First-principles data

Formula, Space group, Theory, Remark, Result
Ga3InN2As2, "R3m, no. 160", DFT-r2SCAN, -, polycrystalline shear modulus in the Voigt-Reuss-Hill approximation 44.40 GPa; Hill-averaged Young's modulus 114.5 GPa; elastic constant C11 143.6 GPa; elastic constant C12 57.74 GPa; elastic constant C13 51.38 GPa; elastic constant C33 219.6 GPa
Zn3Pt2Pd2Sc2, "Cm, no. 8", PET-OMat-S (machine-learned potential), -, polycrystalline shear modulus in the Voigt-Reuss-Hill approximation 40.65 GPa; Hill-averaged Young's modulus 110.2 GPa; Γ-point frequency of the computational cell's topmost phonon branch 245.4 1/cm; ΔE_mix vs. C2/m Sc2Pt4Zn3 and C2/m Sc2Pd4Zn3 -8.683 meV per atom; isotropic Poisson ratio (VRH) 0.356; longitudinal acoustic velocity (polycrystalline average) 4.207 km s⁻¹
Ru3Cu2O8, "C2/m, no. 12", MACE-MPA-0 (machine-learned potential), doubtful: it relaxed to a cell whose proportions differ from the given one's by over 8%, polycrystalline shear modulus in the Voigt-Reuss-Hill approximation 30.95 GPa; Hill-averaged Young's modulus 84.72 GPa; isotropic Poisson ratio (VRH) 0.369; longitudinal acoustic velocity (polycrystalline average) 4.861 km s⁻¹; v_t (polycrystal) 2.216 km s⁻¹; Debye temperature Θ_D from the average sound velocity 331.3 K
Ga2In2V, "Fmmm, no. 69", MACE-MPA-0 (machine-learned potential), -, polycrystalline shear modulus in the Voigt-Reuss-Hill approximation 37.02 GPa; Hill-averaged Young's modulus 93.23 GPa; Γ-point frequency of the computational cell's topmost phonon branch 273.2 1/cm; ΔE_mix vs. Im-3m VGa4 and Im-3m VIn4 14.93 meV per atom; isotropic Poisson ratio (VRH) 0.259; longitudinal acoustic velocity (polycrystalline average) 4.238 km s⁻¹
In2Ba3As4, "C2/m, no. 12", PET-MAD-S 1.6 (machine-learned potential), -, polycrystalline shear modulus in the Voigt-Reuss-Hill approximation 15.46 GPa; Hill-averaged Young's modulus 40.00 GPa; isotropic Poisson ratio (VRH) 0.294; longitudinal acoustic velocity (polycrystalline average) 3.116 km s⁻¹; v_t (polycrystal) 1.684 km s⁻¹; Debye temperature Θ_D from the average sound velocity 176.5 K
RhV4, "C2/m, no. 12", SevenNet-l3i5 (machine-learned potential), -, polycrystalline shear modulus in the Voigt-Reuss-Hill approximation 46.46 GPa; Hill-averaged Young's modulus 128.6 GPa; isotropic Poisson ratio (VRH) 0.383; longitudinal acoustic velocity (polycrystalline average) 5.721 km s⁻¹; v_t (polycrystal) 2.488 km s⁻¹; Debye temperature Θ_D from the average sound velocity 350.8 K
CuAlSeTe, I212121, PET-OMat-S (machine-learned potential), -, polycrystalline shear modulus in the Voigt-Reuss-Hill approximation 24.70 GPa; Hill-averaged Young's modulus 64.47 GPa; isotropic Poisson ratio (VRH) 0.305; longitudinal acoustic velocity (polycrystalline average) 4.228 km s⁻¹; v_t (polycrystal) 2.239 km s⁻¹; Debye temperature Θ_D from the average sound velocity 254.7 K
Zn2Ba3P4, "C2/m, no. 12", DFT-PBEsol, -, polycrystalline shear modulus in the Voigt-Reuss-Hill approximation 32.44 GPa; Hill-averaged Young's modulus 80.37 GPa; isotropic Poisson ratio (VRH) 0.239; longitudinal acoustic velocity (polycrystalline average) 4.365 km s⁻¹; v_t (polycrystal) 2.558 km s⁻¹; Debye temperature Θ_D from the average sound velocity 289.5 K
Ga4Ag2Sc3, "C2/m, no. 12", SevenNet-l3i5 (machine-learned potential), -, polycrystalline shear modulus in the Voigt-Reuss-Hill approximation 30.42 GPa; Hill-averaged Young's modulus 81.03 GPa; isotropic Poisson ratio (VRH) 0.332; longitudinal acoustic velocity (polycrystalline average) 4.406 km s⁻¹; v_t (polycrystal) 2.209 km s⁻¹; Debye temperature Θ_D from the average sound velocity 278.2 K
Cd9Y2Ce, "Immm, no. 71", PET-OMat-S (machine-learned potential), -, polycrystalline shear modulus in the Voigt-Reuss-Hill approximation 20.38 GPa; Hill-averaged Young's modulus 54.12 GPa; Γ-point frequency of the computational cell's topmost phonon branch 156.9 1/cm; ΔE_mix vs. Fm-3m CeCd3 and Fm-3m YCd3 2.033 meV per atom; isotropic Poisson ratio (VRH) 0.328; longitudinal acoustic velocity (polycrystalline average) 3.207 km s⁻¹
MoCuRu3Ni3, Pmm2, PET-OMat-S (machine-learned potential), -, polycrystalline shear modulus in the Voigt-Reuss-Hill approximation 87.35 GPa; Hill-averaged Young's modulus 231.1 GPa; Γ-point frequency of the computational cell's topmost phonon branch 265.2 1/cm; ΔE_mix vs. Pmm2 MoRu4Ni3 and Pmm2 MoCu4Ni3 -16.87 meV per atom; isotropic Poisson ratio (VRH) 0.323; longitudinal acoustic velocity (polycrystalline average) 5.683 km s⁻¹
ordered Ta2W0.5Mo0.5, "P4/mmm, no. 123", EAM (force field), -, polycrystalline shear modulus in the Voigt-Reuss-Hill approximation 83.91 GPa; Hill-averaged Young's modulus 222.7 GPa; elastic constant C11 295.3 GPa; elastic constant C12 172.5 GPa; elastic constant C13 171.2 GPa; elastic constant C33 311.3 GPa